First-principles data

r2SCAN gives Mg3CuGa3 (space group C2/m) a permittivity at 633 nm (ε1) of -5.3 and a permittivity at 633 nm (ε2) of 22.

r2SCAN+rVV10 predicts that Ba6Au2Zn (space group Fmmm) has a permittivity at 633 nm (ε1) of -5.2 and a permittivity at 633 nm (ε2) of 8.1.

r2SCAN predicts that HfNbSi$_{2}$ (hafnium niobium silicide) (space group Pmc2$_{1}$) has a permittivity at 633 nm (ε1) of -0.19 and a permittivity at 633 nm (ε2) of 19.

r2SCAN predicts that intermetallic Hf$_{2}$Pd$_{2}$In (space group P4/mbm) has a permittivity at 633 nm (ε1) of 3.7 and a permittivity at 633 nm (ε2) of 18.

r2SCAN gives AgS2 (space group P2/c) a permittivity at 633 nm (ε1) of -1.7 and a permittivity at 633 nm (ε2) of 3.3.

r2SCAN predicts that intermetallic ScPdAl (space group Pnma) has a permittivity at 633 nm (ε1) of -2.0 and a permittivity at 633 nm (ε2) of 21.

r2SCAN predicts that intermetallic Ni$_{2}$TiSn (space group P6$_{3}$/mmc) has a permittivity at 633 nm (ε1) of 9.8 and a permittivity at 633 nm (ε2) of 29.

r2SCAN predicts that intermetallic PrPdCd (space group P$\bar{6}$2m) has a permittivity at 633 nm (ε1) of -3.7 and a permittivity at 633 nm (ε2) of 16.

r2SCAN predicts that intermetallic Y$_{2}$Pd$_{5}$Zn$_{2}$In (space group P4/mbm) has a permittivity at 633 nm (ε1) of -7.8 and a permittivity at 633 nm (ε2) of 16.

r2SCAN predicts that DyCuAs$_{2}$ (dysprosium copper arsenide) (space group P4/nmm) has a permittivity at 633 nm (ε1) of 2.3 and a permittivity at 633 nm (ε2) of 12.

r2SCAN predicts that intermetallic Sc$_{3}$PdPtIn$_{3}$ (space group P$\bar{6}$) has a permittivity at 633 nm (ε1) of -6.0 and a permittivity at 633 nm (ε2) of 18.

r2SCAN+rVV10 gives SnSbTe3 (space group P21/m) a permittivity at 633 nm (ε1) of 16 and a permittivity at 633 nm (ε2) of 27.

r2SCAN gives Pd4Pt4Au (space group I4/mmm) a permittivity at 633 nm (ε1) of -18 and a permittivity at 633 nm (ε2) of 20.

r2SCAN gives intermetallic ZrTaFe$_{2}$ (space group P4/mmm) a permittivity at 633 nm (ε1) of 3.8 and a permittivity at 633 nm (ε2) of 27.

r2SCAN gives Ni2ZrAl (space group Fm-3m) a permittivity at 633 nm (ε1) of 12 and a permittivity at 633 nm (ε2) of 12.

r2SCAN predicts that intermetallic ScTi$_{2}$Cu$_{4}$ (space group I4/mmm) has a permittivity at 633 nm (ε1) of -0.73 and a permittivity at 633 nm (ε2) of 24.

r2SCAN+rVV10 gives La5As4Se (space group C2/m) a permittivity at 633 nm (ε1) of 9.8 and a permittivity at 633 nm (ε2) of 7.1.

r2SCAN predicts that intermetallic Pd$_{4}$Pt$_{3}$Ga (space group C2/m) has a permittivity at 633 nm (ε1) of -14 and a permittivity at 633 nm (ε2) of 22.

r2SCAN predicts that NaClF5 (space group Cmcm) has a permittivity at 633 nm (ε1) of 1.2 and a permittivity at 633 nm (ε2) of 0.12.

r2SCAN predicts that LaMg3Pt (space group P21/m) has a permittivity at 633 nm (ε1) of -11 and a permittivity at 633 nm (ε2) of 18.

r2SCAN predicts that Y3RhPt2InSn2 (space group Amm2) has a permittivity at 633 nm (ε1) of 10 and a permittivity at 633 nm (ε2) of 17.

r2SCAN gives La$_{2}$Pd$_{2}$Pt$_{5}$Sb (lanthanum palladium platinum antimonide) (space group P4/mbm) a permittivity at 633 nm (ε1) of 1.8 and a permittivity at 633 nm (ε2) of 27.

r2SCAN predicts that CaPtSn (space group P-62m) has a permittivity at 633 nm (ε1) of -1.3 and a permittivity at 633 nm (ε2) of 16.

r2SCAN gives intermetallic La$_{3}$PdZn$_{2}$ (space group P4/mmm) a permittivity at 633 nm (ε1) of -4.3 and a permittivity at 633 nm (ε2) of 18.

r2SCAN+rVV10 predicts that As4 Cd2 Si1 Sn1 (space group I$\bar{4}$2m) has a permittivity at 633 nm (ε1) of 12 and a permittivity at 633 nm (ε2) of 5.0.

r2SCAN gives intermetallic Ca$_{2}$Rh$_{2}$Zn (space group C2/c) a permittivity at 633 nm (ε1) of -0.16 and a permittivity at 633 nm (ε2) of 17.

r2SCAN gives As4 Cu4 La3 O2 (space group I4/mmm) a permittivity at 633 nm (ε1) of 20 and a permittivity at 633 nm (ε2) of 21.

r2SCAN gives Ta$_{5}$VSb$_{2}$ (tantalum vanadium antimonide) (space group P$\bar{4}$m2) a permittivity at 633 nm (ε1) of 7.3 and a permittivity at 633 nm (ε2) of 28.

r2SCAN gives Ti2GeSi (space group Amm2) a permittivity at 633 nm (ε1) of 1.7 and a permittivity at 633 nm (ε2) of 19.

r2SCAN+rVV10 gives Y6PTe3S2 (space group C2/m) a permittivity at 633 nm (ε1) of 4.3 and a permittivity at 633 nm (ε2) of 13.

r2SCAN gives Pt2CuAu8 (space group C2/m) a permittivity at 633 nm (ε1) of -8.0 and a permittivity at 633 nm (ε2) of 15.

r2SCAN predicts that intermetallic MnAu$_{3}$ (space group I4/mmm) has a permittivity at 633 nm (ε1) of -6.3 and a permittivity at 633 nm (ε2) of 17.